[DFT-r2SCAN] additional Cd atom in F-doped silica glass (SiOF) with 7% F, charge state +1, averaged over the lowest-energy site in each cell (remark: this method missed its lab check; the glass is a bond-switching model): distance from Cd to its nearest atom = 2.54 Å